DFT results

| Crystal | Space group | Functional | Remark | Result | measured |
|---|---|---|---|---|---|
| intermetallic KIn2 | Imma | linear response in PBEsol | - | electron-phonon coupling parameter λel-ph 0.80 | - |
| La3NiCl3 | Pm-3m | r²SCAN+rVV10 | - | net magnetic moment μ 0.00 Bohr magnetons per atom | - |
| cesium gold hydride CsAuH3 | P4_2/mnm | r²SCAN+rVV10 | - | ρ 6.24 g/cm3; atomisation energy per atom 2.58 eV per atom | - |
| yttrium rhodium silicide Y3Rh2Si3 | Cmcm | r²SCAN+rVV10 | - | cell volume per atom 19.0 Å³ per atom | - |
| Ti2Re | P-3m1 | r2SCAN | - | cell volume per atom 15.6 Å³ per atom | - |
| HfSeIBr | Pnma | HSE06 | - | calculated energy band gap 2.24 eV | - |
| lanthanum tantalum fluoride LaTaF8 | P422 | r2SCAN | - | electronic part of the relative permittivity at the r²SCAN level 2.76 | - |
| magnesium rhodium germanide Mg2Rh2Ge | P4/mbm | a learned potential, Reuss's bound at 300 K, on a structure that the potential relaxed and DFT didn't | - | MLIP-predicted bulk modulus (Reuss average) at 300 K 109.8 GPa | - |
| half-Heusler PtScSb | - | r2SCAN | without LO-TO splitting | highest-frequency Γ mode without LO–TO splitting 228 cm-1 | - |
| TlYC2O6 | R-3 | r2SCAN | - | ΔHf -2.07 eV per atom | - |
| KTaP2O8 | C2/m | r²SCAN+rVV10 | - | cell volume per atom 14.4 Å³ per atom | - |
| MoCrP2 | P-6m2 | r2SCAN | - | net magnetic moment μ 0.00 Bohr magnetons per atom | - |
| InSBr | Pmmn | r²SCAN+rVV10, averaged at 300 K | - | average hole effective mass 0.99 m₀ | - |
| ScPt2Al | P63/mmc | r2SCAN | - | ΔHf -1.25 eV per atom | - |
| RbAgTe | Pmma | r²SCAN+rVV10 | - | net magnetic moment μ 0.00 Bohr magnetons per atom | - |
| intermetallic SrMg2Cd2 | I4/mmm | r²SCAN+rVV10, for the best-conducting or the mean polarisation | - | lowest plasmon energy (best-conducting or mean polarization) 8.74 eV | - |
| Sn4O(PO4)2 | I-4 | r²SCAN+rVV10 | - | ρ 4.69 g/cm3; formation energy with respect to competing phases 78 meV atom⁻¹; atomisation energy per atom 4.99 eV per atom | - |
| sodium metagallate | R-3m | r2SCAN | - | ΔHf -2.02 eV per atom | - |
| CaThNb2O8 | C2 | DD-r²SCANH with spin-orbit coupling | - | bandgap difference (lowest direct − fundamental, DD-r2SCANH) 0.24 eV | - |
| AcCBr | C2/m | r²SCAN+rVV10 | - | energy width ΔE of the transparent range above the lowest plasmon resonance 0.86 eV; hyperbolic bandwidth 1.80 eV; C* (CIE L*C*h) 21; lightness L* 59; a* -1; colour coordinate b* 21 | - |
| lithium zinc silicide Li9Zn2Si4 | R3m | r²SCAN+rVV10 | - | ρ 2.28 g/cm3; atomisation energy per atom 2.75 eV per atom; density of states at the Fermi level 0.149 per eV per atom | - |
| cubic KSF | Fm-3m | r2SCAN | - | ρ 2.81 g/cm3; formation energy with respect to competing phases -72 meV atom⁻¹ | density = 2.66 g/cm³ (cubic) |
| Ru2YB2C | I4/mmm | r2SCAN | - | ρ 7.29 g/cm3; formation energy with respect to competing phases 144 meV atom⁻¹; atomisation energy per atom 6.49 eV per atom; density of states at the Fermi level 0.72 per eV per atom | - |
| intermetallic Mg2Hg2Al | I4mm | r2SCAN | - | net magnetic moment μ 0.00 Bohr magnetons per atom | - |